First-principles data

Calculations on an O vacancy near the interface of an amorphous SiO2 layer on a MoS2 monolayer (within amorphous SiO2 at 7.3 Å from interface 2, bonded neighbors of site: 2 Si, EF − EV(monolayer MoS2) = 0, vs. molecular O2) with HSE06+D3(BJ) (remark: one site in one model; not converged with the cell's size; not checked against measurements) yield a formation energy for a defect charge of +2 of 5.60 eV.

With hybrid DFT (HSE06), we obtain for O_{N}-S_{N} in boron nitride (BN) (F-43m, No. 216) (charge +1, spin 1/2, about Cs symmetry, nucleus: B with 2 N at 1.47 Å and 1 S at 1.70 Å, with the most spin) (remark: this charge is never the stable one; in a test radical the isotropic part was over 25% off the all-electron value) an a_iso(¹¹B) of 60.8 MHz and an A_dip(¹¹B) (A∥ = A_iso + 2A_dip) of 38.3 MHz.

With r2SCAN+rVV10//rev-vdW-DF2, we obtain for CH3CH2I* → C2H5* + I* on Mo(110) already carrying 10.7 × 10¹⁴ O adatoms/cm² (1.12 nm² surface supercell) (remark: the same calculation in rev-vdW-DF2 missed its lab check on clean surfaces' barriers; the layer has a lower arrangement that the search missed; the barrier may be too high, as the path starts above the reactants' lowest state; the layer rearranges into a higher form than its reference, and a lower one may exist; any barrier to entering the layer is left out) a transition-state energy referenced to the vapor-phase reactant of -0.55 eV.

With PBEsol ΔSCF on r2SCAN+rVV10 geometries, we obtain for a Si atom (in C6H14NSi; bonded to N, and to 4 Ta of the surface) of reacted SiH3(NiPr2) (split into C6H14NSi (on Ta) and 3 × H (on Ta)) on clean Ta(110) (adsorbate coverage of 0.81 per nm²) (remark: not checked against measurements; other products may be lower) a ΔBE(Si 2p3/2) vs. Si bonded to 3 H and N in SiH3(NiPr2)(g) (adsorbate-free surface work function added) of -2.75 eV.

With harmonic transition-state theory on RPBE//rev-vdW-DF2, we obtain for BH2OC(CH3)(CHC(CH3)(O))* → acac* + BH2* on Ru(0001) (acac: acetylacetonate) (remark: a lower, chelated state may have been missed) a log10 k_fwd (s⁻¹) at 200 °C of 2.7, a log10 k_fwd (s⁻¹) at 300 °C of 4.6 and a log10 k_fwd (s⁻¹) at 400 °C of 5.9.

With LAK on r2SCAN geometries, we obtain for an O atom (bonded to 2 In, 1 Ga and 1 Zn at 1.83 to 2.29 Å) in amorphous indium gallium zinc oxide with an atomic ratio of In:Ga:Zn = 3:2:1 (non-defective cell, melt-quench realization 5) (remark: such values missed their lab check; a learned potential made the glass) an electric quadrupole coupling constant C_Q of the O-17 nucleus of -3.73 MHz.

With r2SCAN+rVV10//rev-vdW-DF2, we obtain for the elementary step CH3C(CH)CH* → CH3C(C)CH* + H* on the Al/Cu-terminated θ-CuAl2(101) surface (remark: not checked against measurements; the surface itself rearranges) a surface reaction energy ΔE, each adsorbate in its own cell of 0.03 eV.

With ωB97M-V//ωB97X-D3(BJ), we obtain for the gas-phase ion-pair formation e⁻ + Ti(OtBu)4 → Ti(OtBu)3⁺ + OtBu⁻ + e⁻ (remark: not checked against measurements) a thermochemical reaction threshold ΔE(0 K) of 8.69 eV.

Calculations on an ordered monolayer of the thiol C12H23F3S (R-SH → RS* + H*, R = 12,12,12-trifluorododecyl, H* on a surface anion) on unpassivated (110) face of rutile-structured TiO2 (3.49 molecules/nm², 2 per cell) with r2SCAN+rVV10 on rev-vdW-DF2 geometries (remark: not checked against measurements; sensitive to the slab's thickness) yield a grafting energy per molecule from the vapour onto the ungrafted surface (favourable when negative) of -1.88 eV.

With HSE06-D3(BJ)//r2SCAN+rVV10, we obtain for the etch step (*O)3SiF + HF(g) + H2O(g) → (*O)2SiF2 + *OH + H2O(g) (HF breaking the Si-O back bond, with H2O as the proton's relay; biaxially strained by +2%) on low-cristobalite SiO2(101) carrying 4.9 single silanol (≡Si–OH) sites per nm² (1.70 nm² supercell) (remark: not checked against measurements) a total adsorption energy of the two co-adsorbed reactants (negative for exothermic adsorption) of -1.28 eV, an E(separated products) − E(separated reactants) of 0.02 eV, an energy of reaction for the most favourable site examined, with reactants and products at infinite separation of -0.28 eV and an energy of reaction from infinitely separated reactants to surface-bound products prior to desorption of -0.55 eV.

With binary-encounter-Bethe (BEB) theory on G0W0 levels//ωB97X-D3(BJ), we obtain for gaseous SnH3(NH2) (name: amidotrihydridotin) (remark: not checked against measurements) an electron-impact total ionization cross section (TICS) at 10 eV of 0.0270 Å², an electron-impact total ionization cross section (TICS) at 12 eV of 0.298 Å², an electron-impact total ionization cross section (TICS) at 15 eV of 1.55 Å², an electron-impact total ionization cross section (TICS) at 20 eV of 3.60 Å², an electron-impact total ionization cross section (TICS) at 30 eV of 6.25 Å² and an electron-impact total ionization cross section (TICS) at 50 eV of 8.00 Å².

Calculations on polar o-HfO2 with 6.25% of the cations replaced by La and 1.56% of the O sites left vacant as compensation (uniform switching with polar-spacer interchange, (111) film, ε_biax = -3%, one quasirandom Hf30La2O63 cell) with DFT (r2SCAN) (remark: not checked against measurements) yield an energy barrier for polarization reversal of 57.0 meV per formula unit, an energy of the switched state referenced to the as-built state, dopants staying on the same sites of 36.8 meV per formula unit and a c-axis spontaneous polarization, half the polarization change on switching of 50.4 μC/cm².

With r2SCAN+rVV10, we obtain for the removal of one surface atom as GeF2(g) on F-exchanged Ge(100)-(2×1):H (one H per dimer atom) with 3.1 H per nm² converted to F (surface unit cell of 1.28 nm²) (remark: not checked against measurements; an upper bound) an E_removal (easiest site found, any ligands from the surface) of 3.85 eV.

With DD-PBE0 on HSE06 geometries, we obtain for P_{Si}-Y_{Hf} in zircon-type hafnium silicate (charge -1, spin 1/2, about C1 symmetry, nucleus: Si with 4 O at 1.62 to 1.63 Å, 5.47 Å from the atom with the most spin) (remark: this charge is never the stable one; the isotropic part lacks core polarization) a ²⁹Si isotropic hyperfine coupling constant of -1.81 MHz and an anisotropic HF interaction constant b for ²⁹Si (defined by A∥ = a + 2b) of -0.23 MHz.

Calculations on Bi_{Si}-V_{Si} in diamond cubic silicon (charge +1, spin 1, about Cs symmetry, nucleus: Si with 3 Si at 2.34 to 2.36 Å and 1 Bi at 2.74 Å, 4.5 Å from the atom with the most spin, mean of 2 alike) with hybrid DFT (HSE06) (remark: the ground state is unsure; the isotropic part lacks core polarization) yield a ²⁹Si A-tensor principal component of least magnitude of -21.8 MHz, a middle principal silicon-29 HFC value by magnitude of -22.0 MHz and a ²⁹Si principal hyperfine coupling constant of largest magnitude of -43.3 MHz.

With PBE0-D3(BJ) on r2SCAN+rVV10 geometries, we obtain for the reaction Si-CH3 + HBr → Si-Br + CH4 of one molecule with one Si-CH3 bond in a-SiC:H (42 at.% H, Si40C44H60) (one 1.89 Å bond taken as a low-product site, its attacked Si bound to 4 C and its leaving C bound to 3 H and 1 Si at 104°, 109° and 122° to the bond) (remark: barely checked against measurements; the glass is a bond-switching model; probably about 0.2 eV too low, to judge by coupled cluster on molecules; the highest of 2 saddles; a higher saddle may lie on the way) an energy of the activated complex relative to the free gas and the bare glass of 1.52 eV and an ETS − E(lowest state of the molecule beside the bond) of 1.89 eV.

With hybrid DFT (HSE06), we obtain for Ag on Zn's site next to Na on Zn's site in wurtzite ZnO (P63mc) (charge 0, spin 1, about Cs symmetry, nucleus: Na with 4 O at 2.17 to 2.24 Å, part of the defect, 3.2 Å from the atom with the most spin) a CQ(²³Na) of 1.91 MHz, an EFG asymmetry (Vxx − Vyy)/Vzz of 0.15 and a Voronoi atomic spin population ρ of 0.001 electrons.

With rev-vdW-DF2, we obtain for an ordered monolayer of the phosphonic acid C12H11O3P (R-PO(OH)2 → RPO3H* + ½ H2, R = biphenyl-4-yl) on bare Al(111) (3.63 molecules per nm², 1 per cell) (remark: not checked against measurements; a thicker slab binds a little more weakly) a grafting energy per molecule from the vapour onto the ungrafted surface (favourable when negative) of -3.15 eV and a ΔE_rxn per unit area (vs uncoated surface + gas, negative if exothermic) of -11.4 eV/nm².

Calculations on Al(EtCp)(CH3) adsorbed on Al-terminated NiAl(100) with RPBE//rev-vdW-DF2 (remark: the same calculation in rev-vdW-DF2 missed its lab check; an adsorbate's ring lies on the surface, and has nearly left its metal; some starts fell apart, so it may be short-lived) yield a formation energy E_f with respect to solid aluminum and gaseous CH4 and H2 of 7.89 eV.

With transition-state theory on r2SCAN+rVV10, we obtain for one Ne atom in TiSi2O6 (amorphous) (at one cell's bottleneck, in a ring of 3 Ti, 4 Si and 7 O atoms, centred 2.22 Å from the nearest atom of the undisturbed glass, closest contact Ne to O 2.40 Å) (remark: not checked against measurements; a learned potential made the glass; uncertain by an order of magnitude or more; a real film may be far more permeable) a base-10 logarithm of the gas permeability of that cell in mol/(m·s·Pa) at 25 °C in the dilute limit of -20.5, a base-10 logarithm of the gas permeability of that cell in mol/(m·s·Pa) at 200 °C in the dilute limit of -18.0, a base-10 logarithm of the gas permeability of that cell in mol/(m·s·Pa) at 400 °C in the dilute limit of -16.6 and a base-10 logarithm of the gas permeability of that cell in mol/(m·s·Pa) at 900 °C in the dilute limit of -15.3.

With HISS, we obtain for Zn_{Al}-H_{i} in α-alumina (R-3c, No. 167) (total magnetization (μB): 0 for q = 0, 1 for q = -1, metastable minimum for q = 0) (remark: one charge is never the lowest (negative U)) a ΔQ (0/-1) of 2.66 amu^½ Å and a largest atomic displacement between the 0 and -1 charge states of 1.01 angstrom.

Calculations on the abstraction reaction Si(CH3)4 + F → Si(CH2)(CH3)3 + HF in the gas phase with PBE0-D3(BJ)//ωB97X-D3(BJ) yield a H(products) − H(reactants) at 298 K of -137.2 kJ mol⁻¹.

Calculations on Ge_{C}-O_{C} in cubic diamond (carbon) (charge +1, spin 1/2, about Cs symmetry, nucleus: C with 3 C at 1.48 to 1.50 Å, with the most spin) with hybrid DFT (HSE06) yield an A_iso(¹³C) of 138 MHz, a b(¹³C) (where A∥ = a + 2b) of 77.2 MHz, a Voronoi atomic spin population ρ of 0.662 electrons, an atomic s spin population ρs (PAW sphere) of 0.033 electrons and a spin-up minus spin-down p occupation in the atom's PAW sphere of 0.421 electrons.

With PBEsol on r2SCAN geometries, we obtain for K diffusion by exchange with a vacancy in nickel disilicide (NiSi2) (Fm-3m, No. 225) (substituting for Si, as a complex with a vacant Si site) (remark: not checked against measurements; activation energies built on it missed their lab check) a migration barrier in all three dimensions of 2.27 eV and a peak energy of the highest impurity–vacancy exchange step, measured from the most strongly bound impurity–vacancy pair of 2.27 eV.